| Crystal | Case | Method | Remark | Result |
|---|---|---|---|---|
| P42/nmc tetragonal ZrO$_{2}$, Sr on 3.12% of cation sites, compensating O vacancies on 1.56% of O sites | in-plane lattice fixed to the polar phase's (111) plane at 0% biaxial strain, most stable orientation of this phase, one Zr$_{31}$SrO$_{63}$ special quasirandom structure | DFT-PBEsol | not checked against measurements | computed E$_{gap}$ (counting any defect levels) 3.9 eV |
| Si-doped zinc-blende GaN (6.25% of cation sites) with 2.08% compensating cation vacancies | zero stress, one Ga$_{44}$Si$_{3}$N$_{48}$ special quasirandom structure (SQS) | HSE06 on r2SCAN+rVV10 geometries | this method missed its lab check | computed E$_{gap}$ (counting any defect levels) 2.3 eV |
| AbA/BcB/CaC/AbA/BcB/CaC/AbA-stacked 7-layer MoS$_{2}$ | registry given bottom first, anions in caps | r2SCAN+rVV10 | not checked against measurements | computed E$_{gap}$ 0.9 eV |
| antipolar orthorhombic Pbca Hf$_{0.5}$Zr$_{0.5}$O$_{2}$ with a barium cation fraction of 3.12% and a compensating oxygen-vacancy concentration of 1.56% of O sites | zero stress, one Zr$_{16}$Hf$_{15}$BaO$_{63}$ special quasirandom structure (SQS) | HSE06 on r2SCAN+rVV10 geometries | not checked against measurements | computed E$_{gap}$ (counting any defect levels) 5.6 eV |